baddeleyite-type hafnium oxide, Cu at an interstitial site next to a C-on-O substitution (Cu_i–C_O), charge 0, spin 1/2, on the O site with 4 Hf at a mean 2.20 Å, about C1 symmetry, nucleus: Hf with 6 O at 2.04 to 2.25 Å and 1 C at 2.33 Å, 2.33 Å from the atom with the most spin by PBEsol on HSE06 geometries (remark: hardly checked against measurements for such a metal; the isotropic part lacks core polarization) → isotropic component of the ¹⁷⁷Hf hyperfine tensor 73.9 MHz, axial part (A∥ − A_iso)/2 of the ¹⁷⁷Hf hyperfine tensor 12.5 MHz
rhombohedral LaAlO3 (R-3c), interstitial H next to interstitial H, charge +2, Ci symmetry by r2SCAN → 2nd shortest H–O bond length at the defect 0.976 Å, H···O distance from the other of the defect's two H atoms to the nearest acceptor it faces 1.83 Å, d_min(H–O) at the defect 0.976 Å, H···O separation between one of the defect's two hydrogen atoms and the nearest acceptor it points towards 1.827 Å, net spin magnetic moment 0 μB
a shorted capacitor of tetragonal (P42/nmc) HfO2 (100) between RuAl(110) electrodes, 8 cation planes thick, clamped to the polar phase's lattice, pseudocubic indices, fourfold axis in the plane along the polar phase's long axis, CsCl-type RuAl strained to fit the film, abrupt single-domain model by PBEsol on r2SCAN+rVV10 geometries (remark: not checked against measurements; the film's middle turned polar) → through-thickness electric field in the film (absolute value) 0.9 MV/cm
amorphous indium-zinc oxide (5:1 In:Zn), In atom (bonded to 5 O; to 6 O without the defect; 2.64 Å from the defect) at an O vacancy (charge +2; the missing O was bonded to 3 In; nearest metals In at 2.5 Å, In at 2.6 Å, In at 2.6 Å, In at 3.4 Å and In at 3.4 Å) by LAK on r2SCAN geometries (remark: such values missed their lab check, which had only other elements; a learned potential made the glass) → ¹¹⁵In quadrupolar coupling constant C_Q -244 MHz
reactant complex of the gas-phase ligand exchange TaH3Cp2 + AlCl3 → TaH3CpCl + AlCpCl2, singlet spin state by ωB97X-D3(BJ) → entropy difference ΔS vs. free reactants (298 K, 1 bar) -172.2 J/(mol K), Ta–Al bond length (additional bond between the reactants) 3.27 Å, Mayer bond order of the additional Ta–Al bond between the two reactants 0.26, H–Al bond length (additional bond between the reactants) 1.67 Å, Mayer bond order of the additional H–Al bond between the two reactants 0.37, Hirshfeld charge of the first reactant fragment 0.36 e
fluorinated anatase TiO2 (001) with terminal F at 4.7 atoms per nm², etch step HF(g) → F (on 1 Ti) + H (on 1 O), with the surface's Ti-F formed (HF splitting its H-F bond, starting over Ti and O), A = 1.28 nm² per surface cell by r2SCAN+rVV10 (remark: not checked against measurements; other bonds change too) → overall reaction energy of the same dissociative step from non-interacting reactants to the most stable final state found (which may not be bonded as written) -1.06 eV
La-for-Hf substitution at the (010)-plane 180° ferroelectric domain wall in o-phase (Pca2_1) HfO2, tetragonal pattern conserved, polar layers in registry, ε_biax = -2% perpendicular to the polar axis, q = -1, defect at (0, 0, 0) in fractional coordinates of the non-polar parent cell, 52 Å² of wall per defect, O remains in its cation tetrahedron during motion by LDA on r2SCAN+rVV10 geometries (remark: not checked against measurements; the wall slides freely from some places; uncorrected for its images' field, which can attract the wall) → overall activation energy for the domain wall to cross the defect, easier direction 0.505 eV, largest overall uphill energy for the domain wall to get past the defect, harder of the two directions 0.923 eV
otherwise clean (10-10)-oriented InN surface, reaction Al(CH3)2* → AlCH3* + CH3* (decomposition of an adsorbed fragment; the group's CH3 moves to a surface In atom that is three or more bonds from its site, and its Al atom bonds to a surface N atom that is two bonds from its site) at two bonded surface atoms (In-H and N-Al(CH3)2), lateral cell area of 1.61 nm² by transition-state theory on HSE06-D3(BJ)//r2SCAN+rVV10 (remark: r2SCAN+rVV10 missed its lab check on barriers) → log10[k(400 °C)/s⁻¹], starting from an intermediate 11.6, log10[k(550 °C)/s⁻¹], starting from an intermediate 11.8, log10[k(700 °C)/s⁻¹], starting from an intermediate 11.9
MgAl2O4 spinel (Fd-3m), Hf on Mg's site by r2SCAN with HSE06 band edges (remark: a further charge may be stable) → lowest stable charge state q -1 e
ruthenium (P63/mmc, hexagonal), atomic S_ads on the (0001) face, fcc-hollow S midway across the terrace with 3 bonds to terrace Ru, line density 1 S per 8.1 Å of step, close-packed B step (triangular riser), non-reconstructed (01-19) vicinal face, A-B step alternation, 10.5 Å mean terrace width by RPBE on rescaled PBEsol geometries (remark: not checked against measurements) → ΔE vs. lowest-energy terrace site 0.11 eV
2-cation-layer free-standing (0001) slab of hexagonal wurtzite AlN (P63mc), 2×2 surface unit cell (33 Å²) with 3 each of OH⁻ and H⁺ adsorbed on the positive and negative sides, respectively by HSE06 on r2SCAN+rVV10 geometries (remark: not checked against measurements; it may have no barrier to the lower form; rough, as the bare film leaves this phase; only metastable) → H2O uptake energy of the bare film, normalised to the number of charge pairs placed on its faces (negative if favourable) -1.701 eV
freestanding (101)-oriented tetragonal ZrO2 (P42/nmc) thin film with a thickness of 6 cation layers, indexed on a 3.6 × 3.6 × 5.2 Å cell, with 2 H2O taken up on each face, doped with 2 N for O and 1 O vacancy per 45 Å² cell, dopants in the second cation layer by LDA on r2SCAN+rVV10 geometries (remark: the same calculation in r2SCAN+rVV10 missed its lab check; includes a lasting rearrangement of the host) → seg. energy w.r.t. film centre (negative = favourable) -0.616 eV per N
Janus monolayer PbSnSe2 of SnS type with Sn–Se in the top sublayer and Pb–Se in the bottom sublayer, polar distortion along the in-plane diagonal, lattice fully optimized by r2SCAN (remark: not checked against measurements) → energy relative to the polar phase 7.59 meV per 4-atom cell
shorted capacitor of polar (Pca21) Hf0.5Zr0.5O2 (001) on Ti-ended TiN(111) and under Ir(111), 8 cation planes thick, ordered alloy, rock-salt TiN and fcc Ir strained to fit the film, abrupt single-domain model, polarization counted from cubic fluorite, polarized toward the top interface, planes counted from the interface that the polarization points away from by r2SCAN+rVV10 (remark: not checked against measurements; the top electrode is strained by up to 6.9%) → local density of states at the Fermi energy in cation plane 7 0.0051 per eV per cation, local density of states at the Fermi energy in cation plane 8 0.078 per eV per cation
wurtzite gallium nitride (P63mc, hexagonal), Si-on-Ga substitution next to a Ca-on-Ga substitution (Si_Ga–Ca_Ga), spin state with total moment 1 μB for defect charge +1 and 0 μB for defect charge 0 by r2SCAN (remark: one charge would lose its carrier to a band; such values missed their lab check) → effective mode energy in charge state +1, one-dimensional +1/0 configuration coordinate 20 meV, reorganization energy in charge state 0, from the optimized geometry of charge state +1 0.25 eV, S (q = 0, from the q = +1 geometry) 4.9, effective mode energy in charge state 0, one-dimensional +1/0 configuration coordinate 32 meV, emission linewidth at 0 K for electron capture by the +1 charge state 0.32 eV
Al2O3-on-germanium system with (001) substrate orientation, Al atom (bonded to 4 O at 1.87 to 2.08 Å; 1.7 Å from the defect's centre; 5.1 Å into the amorphous Al2O3 from the interface) at an O vacancy (charge 0; 3.5 Å into the amorphous Al2O3 from the interface) in a stack by HSE06 (remark: one small model of the interface) → IAO atomic charge of aluminum in the electronic ground state 1.03 e